First-principles data

At the r2SCAN level, Rh (at 5 GPa) shows a density of states within about 0.2 eV of the Fermi level of 1.242 states/eV per atom and a mean Fermi velocity of 6.399 10⁵ m/s.
At the PBEsol level, A15 V3Ga shows a density of states within about 0.2 eV of the Fermi level of 1.863 states/eV per atom, a spin polarisation near the Fermi level of -0.67 % and a largest spin moment on one atom of 0.066 μB.
According to revPBE, Cu2NF in P-4m2, No. 115 has an energy of formation of -0.14 eV per atom.
At the r2SCAN level, Ti2SiN in R-3m (+0.75% biaxial strain in the (11-20) plane) shows a lattice constant c of 19.68 Å, a density of 4.520 g/cm³, a mean distance to the nearest neighbour of 2.240 Å, a shortest distance from Si to its first shell of neighbours of 2.721 Å, a longest distance from Si to its first shell of neighbours of 2.996 Å and a strain normal to the (11-20) plane of -0.696 %.
According to PBEsol, YSc2GaN4 in C2/m, No. 12 (uniaxial [001] strain of -1.2%) has a longest distance from N to its first shell of neighbours of 2.585 Å and a mean transverse strain of 0.456 %.
According to optB88-vdW, ZrRuN2 in R-3m, No. 166 (uniaxial [11-20] strain of +3%) has an energy relative to the unstrained cell of 12.66 meV/atom and a uniaxial stress, positive in tension of 12.69 GPa.
At the PBE level, Sn2CO6 in C222 (at 6 GPa) shows a volume of 14.9 Å³ per atom.
At the SCAN level, NaBe2Ge2 in P4/nmm, No. 129 (keeping the CaBe2Ge2 lattice) shows a density of states within about 0.2 eV of the Fermi level of 0.285 states/eV per atom.
According to r2SCAN, HfSe in P-6m2, No. 187 has a density of states within about 0.2 eV of the Fermi level of 0.075 states/eV per atom.
At the PET-OMat-S (machine-learned potential) level, CoNi2Pd2 in R3m, No. 160 shows an elastic constant C44 of 66.44 GPa, a Poisson's ratio (Hill average) of 0.316, a longitudinal speed of sound in a polycrystal of 5.298 km/s, a transverse speed of sound in a polycrystal of 2.751 km/s and an elastic Debye temperature of 391.6 K.
According to PBEsol, an ultrathin sheet of SnSb2S2Te2 (-0.5% equibiaxial in-plane strain) (remark: doubtful) has an ionization potential of 4.56 eV.
According to SevenNet-l3i5 (machine-learned potential), AgPbAs in P4_2/mmc, No. 131 has a lowest optical phonon at the zone centre (negative if imaginary) of -54.23 cm⁻¹.
According to PBE, WMoCo6 in P-6m2 has a net moment of 0.21 μB per atom.
At the PBE level, ordered Ge1.5Si1.5N4 in Cc, No. 9 (under biaxial strain of +2% in the (100) plane) (remark: doubtful) shows a hole mass (harmonic mean over directions) of 1.614 m_e and an energy relative to the unstrained cell of 10.68 meV/atom.
According to SCAN, InGa3N4 in Pm (+2% uniaxial strain along [010]) has a mean electron mass of 0.13 electron masses.
At the PBE level, Cr8Fe15C6 in Fm-3m, No. 225 shows a net moment of 0.88 μB per atom.
At the MACE-MPA-0 (machine-learned potential) level, FeNiB2 in P2_1/m, No. 11 (uniaxial [100] strain of -0.75%) shows an energy relative to the unstrained cell of 0.475 meV/atom and a uniaxial stress, positive in tension of -2.605 GPa.
According to r2SCAN, an ultrathin sheet of ZrSnSe4 (+1.2% equibiaxial in-plane strain) has an electron affinity of 6.23 eV.
According to PBE+D3(BJ), Al has a density of states within about 0.2 eV of the Fermi level of 0.391 states/eV per atom, a shear modulus (Hill average) of 38.34 GPa, a Young's modulus (Hill average) of 100.4 GPa, an elastic constant C11 of 130.2 GPa, an elastic constant C12 of 66.79 GPa and an elastic constant C44 of 43.53 GPa. In experiments on it, the shear modulus is 25 GPa (fcc, 298 K), the Young's modulus is 70 GPa (fcc), the C11 is 106.75 GPa (single crystal, 298 K), the C12 is 60.8 GPa (fcc, single crystal) and the C44 is 28.34 GPa (single crystal, 298 K).
According to r²SCAN+rVV10, SnPbSSe in Pmc21 has an energy of formation of -0.61 eV per atom.
At the PET-MAD-S 1.6 (machine-learned potential) level, Na6SbBi in P-6m2 (-0.5% uniaxial strain along [1-100]) shows a volume of 29.8 Å³ per atom.
At the PBEsol level, Fe3Co3Ga2C in P4mm, No. 99 shows a net moment of 0.80 μB per atom.
At the r2SCAN level, Pd4AuAgSn4 in Pm, No. 6 (+4.5% shear, axes [100] and [010]) shows a density of states within about 0.2 eV of the Fermi level of 0.327 states/eV per atom, an energy relative to the unstrained cell of 2.235 meV/atom and a shear stress of 0.891 GPa.
At the MACE-MPA-0 (machine-learned potential) level, GaAlS3 in R-3, No. 148 shows a shear modulus (Hill average) of 22.69 GPa, a Young's modulus (Hill average) of 62.72 GPa, an elastic constant C11 of 148.0 GPa, an elastic constant C12 of 79.77 GPa, an elastic constant C13 of 48.41 GPa and an elastic constant C33 of 150.7 GPa.
According to PBEsol, zinc-blende TiC in F-43m, No. 216 has a computed band gap of 0.35 eV.
According to PBEsol, CO2 in C2/c, No. 15 has a mean distance from the C site to its 4 nearest neighbours of 1.389 Å.
At the PBE level, ordered LiTa0.5Nb0.5O3 in R3, No. 146 (under biaxial strain of +2.4% in the (0001) plane) shows a volume of 11.2 Å³ per atom.
At the r2SCAN level, La4NiMn2O10 in I4/mmm shows a net moment of 0.59 μB per atom.
At the MACE-MPA-0 (machine-learned potential) level, PdPtSbBi in P3m1, No. 156 shows a bulk modulus of 102 GPa.
According to CHGNet 0.3.0 (machine-learned potential), La2FeAlO6 in P4/mmm has a shear modulus (Hill average) of 80.09 GPa, a Young's modulus (Hill average) of 208.1 GPa, an elastic constant C11 of 280.4 GPa, an elastic constant C12 of 127.8 GPa, an elastic constant C13 of 120.2 GPa and an elastic constant C33 of 260.8 GPa.
According to PBEsol, BaCd2Se3 in Cmmm, No. 65 (at 2 GPa) has a volume of 28.6 Å³ per atom.
At the PBE level, RuWN2 in P4/mmm, No. 123 shows a density of 12.75 g/cm³, a mean distance to the nearest neighbour of 2.134 Å, a lattice constant a of 3.090 Å, a lattice constant c of 4.267 Å and a mean distance from the Ru site to its 6 nearest neighbours of 2.168 Å.